compound; symmetry; functional; result
K2NiO2; I4/mmm; r2SCAN+U; "shear modulus 16 GPa; Young's modulus 42 GPa"
Ag2SiO3; P2_12_12_1; HSE06 hybrid DFT; magnetic moment 0.00 μB/atom
Sc4Bi3Se; Cmmm; r2SCAN meta-GGA; "ratio of the second-greatest to the greatest of the three principal plasma energies 0.97; share of sunlight that a flat surface absorbs 57 %; transmittance of daylight through a film 10 nm thick 31 %; plasmonic quality −ε1/ε2 at 633 nm 0.00; reflectance at 633 nm 41 %; contrast of the reflectance between polarisations at 633 nm 1 points"
LaBiO3; R3c; HSE06 hybrid DFT; magnetic moment 0.00 μB/atom